Calculated properties

r2SCAN+rVV10 run on La6CSb2 in Fm-3m, no. 225 finished: nearest neighbours (La–C) = 2.51 Å, nearest neighbours (La–Sb) = 3.57 Å